ordered In0.5Al0.5P (space group P-4m2) by G₀W₀@r²SCAN (with r²SCAN's spin-orbit coupling added) → calculated min. direct gap (G0W0, incl. SOC) 2.66 eV, lowest direct bandgap relative to the fundamental bandgap (one-shot GW with spin-orbit interaction) 0.26 eV
B1 AlN by G₀W₀@r²SCAN → calculated min. direct gap (G0W0, incl. SOC) 8.05 eV, lowest direct bandgap relative to the fundamental bandgap (one-shot GW with spin-orbit interaction) 1.13 eV
RbWSbO6 (space group Ima2) by G₀W₀@r²SCAN (with r²SCAN's spin-orbit coupling added) → calculated min. direct gap (G0W0, incl. SOC) 5.06 eV, lowest direct bandgap relative to the fundamental bandgap (one-shot GW with spin-orbit interaction) 0.12 eV
Ge4Si5O18 (space group C2) by G₀W₀@r²SCAN (with r²SCAN's spin-orbit coupling added) → calculated min. direct gap (G0W0, incl. SOC) 7.72 eV, lowest direct bandgap relative to the fundamental bandgap (one-shot GW with spin-orbit interaction) 0.07 eV
CuAu-I-type GaSb0.5As0.5 by G₀W₀@r²SCAN (with r²SCAN's spin-orbit coupling added) → calculated min. direct gap (G0W0, incl. SOC) 0.51 eV, lowest direct bandgap relative to the fundamental bandgap (one-shot GW with spin-orbit interaction) 0.00 eV
LiIn2Al3S8 (space group R3m) by G₀W₀@r²SCAN (with r²SCAN's spin-orbit coupling added) → calculated min. direct gap (G0W0, incl. SOC) 2.65 eV, lowest direct bandgap relative to the fundamental bandgap (one-shot GW with spin-orbit interaction) 0.08 eV
NbSbO4 (space group Pna21) by G₀W₀@r²SCAN (with r²SCAN's spin-orbit coupling added) → calculated min. direct gap (G0W0, incl. SOC) 4.17 eV, lowest direct bandgap relative to the fundamental bandgap (one-shot GW with spin-orbit interaction) 0.12 eV
MoTeSe (space group Pm) by G₀W₀@r²SCAN (with r²SCAN's spin-orbit coupling added) → calculated min. direct gap (G0W0, incl. SOC) 1.39 eV, lowest direct bandgap relative to the fundamental bandgap (one-shot GW with spin-orbit interaction) 0.18 eV
Na2GeS3 (space group P2_1/c) by G₀W₀@r²SCAN (with r²SCAN's spin-orbit coupling added) → calculated min. direct gap (G0W0, incl. SOC) 4.46 eV, lowest direct bandgap relative to the fundamental bandgap (one-shot GW with spin-orbit interaction) 0.00 eV
Bi2GeS4 (space group R-3m) by G₀W₀@r²SCAN (with r²SCAN's spin-orbit coupling added) → calculated min. direct gap (G0W0, incl. SOC) 0.63 eV, lowest direct bandgap relative to the fundamental bandgap (one-shot GW with spin-orbit interaction) 0.02 eV
InAs (space group R3m) by G₀W₀@r²SCAN (with r²SCAN's spin-orbit coupling added) → calculated min. direct gap (G0W0, incl. SOC) 0.26 eV, lowest direct bandgap relative to the fundamental bandgap (one-shot GW with spin-orbit interaction) 0.00 eV
Ga2GeSe (space group I-42d) by G₀W₀@r²SCAN (with r²SCAN's spin-orbit coupling added) → calculated min. direct gap (G0W0, incl. SOC) 1.05 eV, lowest direct bandgap relative to the fundamental bandgap (one-shot GW with spin-orbit interaction) 0.00 eV